First-principles data

vdW-DF2 predicts that a neutral Co-on-La antisite in LaCoNi (space group P-6m2) (24-atom cell, from the pure elements) (remark: doubtful: it includes the strain energy of another functional's geometry) has a formation energy E_f of 2.90 eV.